First-principles data

RPBE//PBE0-D3(BJ) gives the gas-phase reaction CH2CHNCH2 → CH2CNCH2 + H (remark: not checked against measurements) an enthalpy of reaction at 298 K of 360.6 kJ mol⁻¹.
CCSD(T)//PBE0-D3(BJ) gives the gas-phase reaction AlH2(CH3) → AlH(CH2) + H2 (remark: not checked against measurements) an enthalpy of reaction at 298 K of 268.1 kJ mol⁻¹.
optB88-vdW//PBE0-D3(BJ) gives the gas-phase reaction Al(CH3CH(CH3)O)I2 → Al(CH3CHO)I2 + CH3 (remark: not checked against measurements) an enthalpy of reaction at 298 K of 344.7 kJ mol⁻¹.
r2SCAN-D4//ωB97X-D3(BJ) gives the gas-phase reaction HCl + Si(NH2)(OSiH3)3 → NH3 + SiCl(OSiH3)3 (second reactant: a molecular model of an amino group on oxide; surface modeled: silicon oxynitride) (remark: not checked against measurements) a ΔH_rxn at 298 K of -31.8 kJ mol⁻¹.